Simulation summary

CsGaS₂-mC16 (space group C2/c), Csᵢ⁰, 32-atom cell; PBE0@PBE; calculated widest gap in the density of states around EF 2.268 eV; calculated ε(lowest unoccupied) − ε(highest occupied) 1.669 eV; total spin magnetic moment of the cell 1 μ_B; largest single-site spin moment (m_max) 0.202 μ_B